First-principles data

formula; symmetry; case; functional; remark; result
HCO on the (111) surface of iridium precovered with 13.6 fluorine atoms per nm²; -; 1.03 nm² surface supercell; r2SCAN+rVV10//rev-vdW-DF2; the same calculation in rev-vdW-DF2 missed its lab check on clean surfaces; "ΔE_form with CH4, H2O and H2 gases as the energy reference 0.72 eV; change in adsorbate binding energy from the clean surface (positive = weakened, negative = strengthened) -0.46 eV"
the reaction H2O* + Cl* → HCl* + OH* on Mo/Si-terminated tetragonal MoSi2(110); -; -; optB88-vdW//rev-vdW-DF2; not checked against measurements; reaction energy with each species adsorbed separately 0.82 eV
AlN(10-10), with one OH on each top Al and one H on each top N, after replacing 1.1 OH per nm² by F; -; reaction OH(surface) + 1/2 F2(g) → F(surface) + 1/2 O2(g) + 1/2 H2(g), 0.93 nm² cell; r2SCAN+rVV10; "not checked against measurements; the starting surface has a lower form"; coverage-averaged reaction energy, 0 → this coverage -0.77 eV
R-type 2L-MoSe2 in a sliding-induced stacking transition from AbA BcB to AbA CaC; -; biaxial strain of +2%, stacking sequence read from the bottom up, capital letters denote anions; DFT-LDA; "not checked against measurements; the LDA lacks long-range dispersion"; interlayer binding energy 13.61 meV/Å^2
Cl-terminated Si(100)-(2×1), one Cl per dimer atom; -; etch step H(g) → H (on its neighbour Si), with the surface's Si-Si parted (the first reaction of H• near the Si-Si back bond of (*Si)2(*SiCl)SiCl), surface unit cell of 1.18 nm²; HSE06-D3(BJ)//r2SCAN+rVV10 with a CCSD(T) cluster correction; not checked against measurements; "E_ads of the reactant prior to reaction (more negative = stronger binding) -0.02 eV; product energy with respect to the separated reactants -0.85 eV"
AlZr; Cmcm, No. 63; Al interstitial (Al_i); RPBE + dilute-defect thermodynamics; not checked against measurements; low-temperature effective formation energy at exact stoichiometry 2.56 eV
Ti (titanium); P63/mmc, No. 194; Si impurity; optB86b-vdW on r2SCAN geometries; the same calculation in r2SCAN missed its lab check on differences between solutes; equilibrium vacancy-mechanism diffusion activation energy Q, measured from its lowest-energy site 3.17 eV
amorphous oxide with a metal composition of In:Ga:Zn = 5:1:6; -; "O atom (bonded to 3 In and 1 Ga; 3.86 Å from the defect) at an O vacancy (charge +2; the missing O was bonded to 2 In and 2 Zn; nearest metals In at 2.5 Å, Zn at 2.6 Å, Zn at 2.6 Å, Zn at 2.6 Å and In at 2.7 Å)"; LAK on r2SCAN geometries; "such values missed their lab check; a learned potential made the glass; the sign means little, as η is near 1"; ¹⁷O NMR quadrupolar coupling parameter C_Q -1.91 MHz